First-principles data

compound	space group	functional	result
tetragonal GeP₄SiZn₂	I4̄	r2SCAN+rVV10	energy of formation -0.34 eV per atom
CoBe3	I4/mmm	DFT-r2SCAN	shear modulus 110 GPa; Young's modulus 269 GPa